- amorphous InGaZnO₄ quenched at 270 K/ps, O atom (bonded to 2 In and 2 Zn; 3.64 Å from the defect) at an O vacancy holding one H (charge -1; as H on metal; the missing O was bonded to 1 In, 1 Ga and 2 Zn; nearest metals Ga at 1.9 Å, In at 2.2 Å, Zn at 2.2 Å, Zn at 2.7 Å and Zn at 3.6 Å): HSE06 on r2SCAN geometries (remark: such values missed their lab check; a learned potential made the glass; it may ionize in a larger cell; metals trap two of the electrons, and in HSE06 such forms are almost never as stable as charge +1) ¹⁷O quadrupole coupling C_Q (eQV_zz/h) -2.63 MHz
- amorphous In-Ga-Zn-O (In:Ga:Zn = 4:2:3), O atom (bonded to 3 In at 2.05 to 2.11 Å), quenched sample no. 2, free of defects: r2SCAN with semicore states (remark: such values missed their lab check; a learned potential made the glass) ¹⁷O quadrupole coupling C_Q (eQV_zz/h) 5.76 MHz
- amorphous indium zinc oxide with an atomic In:Zn ratio of 1:1, O atom (bonded to 2 In and 2 Zn at 1.91 to 2.18 Å), quenched sample no. 2, free of defects: DFT-r2SCAN (remark: such values missed their lab check; a learned potential made the glass) ¹⁷O quadrupole coupling C_Q (eQV_zz/h) 1.43 MHz, η (EFG) 0.75
- amorphous indium gallium oxide with an atomic In:Ga ratio of 1:2, O atom (bonded to 2 In and 2 Ga; 3.15 Å from the defect) at interstitial H (charge +1; as a hydroxyl; nearest metals Ga at 2.4 Å, Ga at 2.5 Å, In at 2.6 Å, In at 2.9 Å and In at 3.1 Å): LAK on r2SCAN geometries (remark: such values missed their lab check; a learned potential made the glass) ¹⁷O quadrupole coupling C_Q (eQV_zz/h) -2.87 MHz
- amorphous In-Ga-Zn-O (In:Ga:Zn = 1:1:2), O atom (bonded to 2 In and 1 Zn at 1.95 to 2.14 Å), quenched sample no. 3, free of defects: DFT-r2SCAN (remark: such values missed their lab check; a learned potential made the glass) ¹⁷O quadrupole coupling C_Q (eQV_zz/h) 3.99 MHz, η (EFG) 0.61
- amorphous In-Ga-Zn-O (In:Ga:Zn = 2:1:1), O atom (bonded to 2 In and 1 Ga; to 2 In and 2 Ga without the defect; 3.31 Å from the defect) at an O vacancy holding one H (charge -1; as H on metal; the missing O was bonded to 1 In, 1 Ga and 1 Zn; nearest metals Zn at 1.9 Å, In at 2.2 Å, Ga at 2.4 Å, Ga at 3.0 Å and Ga at 3.4 Å): HSE06 on r2SCAN geometries (remark: such values missed their lab check; a learned potential made the glass; metals trap two of the electrons, and in HSE06 such forms are almost never as stable as charge +1; includes a lasting rearrangement of the glass) ¹⁷O quadrupole coupling C_Q (eQV_zz/h) 4.09 MHz
- amorphous In-Ga-Zn-O (In:Ga:Zn = 10:1:1), O atom (bonded to 3 In and 1 Ga at 1.88 to 2.23 Å), quenched sample no. 4, free of defects: r2SCAN with semicore states (remark: such values missed their lab check; a learned potential made the glass) ¹⁷O quadrupole coupling C_Q (eQV_zz/h) -2.95 MHz
- amorphous indium gallium oxide with an atomic In:Ga ratio of 1:5, O atom (bonded to 3 Ga; 2.44 Å from the defect) at an O vacancy holding two H (charge +2; as one H on metal and a hydroxyl; the missing O was bonded to 3 Ga; nearest metals Ga at 2.0 Å, Ga at 2.2 Å, Ga at 2.6 Å, Ga at 3.2 Å and Ga at 3.4 Å): HSE06 on r2SCAN geometries (remark: such values missed their lab check; a learned potential made the glass) ¹⁷O quadrupole coupling C_Q (eQV_zz/h) 7.06 MHz